DFT results

Crystal, Space group, System, Method, Remark, Result
ZrTi3Si3Ge, Pm, "+2.4% biaxial strain in the (001) plane, other dimensions held", r2SCAN, -, density of states within about 0.2 eV of the Fermi energy 0.292 states/eV per atom; energy difference ΔE with respect to the unstrained lattice 18.88 meV atom⁻¹; mean biaxial stress (tension positive) 7.691 GPa
C3GeSi4, No. 215, under biaxial strain of -2% in the (110) plane, PBE, -, density of states within about 0.2 eV of the Fermi energy 0.118 states/eV per atom; mean biaxial stress (tension positive) -7.378 GPa
Pt2Se6Ti, No. 164, "ε_[1-100] = +1.2%, uniaxial", LDA, -, density of states within about 0.2 eV of the Fermi energy 0.268 states/eV per atom
Hf2VS3Te3, Cm, -, vdW-DF, doubtful, density of states within about 0.2 eV of the Fermi energy 0.794 states/eV per atom